Calculated properties

Formula  Space group  Theory  Shear modulus [GPa]  Young's modulus [GPa]
ordered Ga$_{1.5}$Al$_{0.5}$O$_{3}$  R$\bar{3}$  DFT-r2SCAN  115  296
FeNbO4  Pmmn  r²SCAN+U  96  251
V$_{3}$NiB$_{5}$  Cmcm  DFT-r2SCAN  216  517
LaMgAsO  P4/nmm  DFT-r2SCAN  38  97
Rb$_{8}$AuIn$_{11}$  R$\bar{3}$c  DFT-r2SCAN  6  16
SnBi$_{8}$Se  R3m  r²SCAN+rVV10  18  45
YCrB$_{4}$  Pbam  r²SCAN+rVV10  215  478
K$_{2}$Ge$_{2}$TaNbO$_{10}$  P$\bar{1}$  DFT-r2SCAN  50  123
Cu$_{13}$Mg$_{6}$Co$_{3}$RhSb$_{3}$O$_{26}$  R3  r²SCAN+U  58  152
ZnV4Se8  F-43m  DFT-r2SCAN  39  96
Tl2VO3  Pnma  r²SCAN+U  13  33
Sr$_{4}$Ga$_{7}$Al$_{3}$Ge$_{13}$  P$\bar{4}$3n  DFT-r2SCAN  18  49